DFT results

* isolated Nb⁰–Xe⁰ atom pair, lowest-energy electronic solution found, classical scattering integral over the repulsive part of the pair potential, energy as E_CM: scalar-relativistic CCSD(T) (remark: not checked against measurements) momentum-transfer cross section at 100 eV 5.89 Å², momentum-transfer cross section at 300 eV 3.64 Å², momentum-transfer cross section at 1000 eV 1.95 Å², momentum-transfer cross section at 3000 eV 1.04 Å²
* isolated Ge⁰–W⁰ atom pair, lowest-energy electronic solution found, classical scattering integral over the repulsive part of the pair potential, energy as E_CM: scalar-relativistic CCSD(T) (remark: not checked against measurements; less sure, as one determinant describes the pair poorly) momentum-transfer cross section at 100 eV 4.59 Å²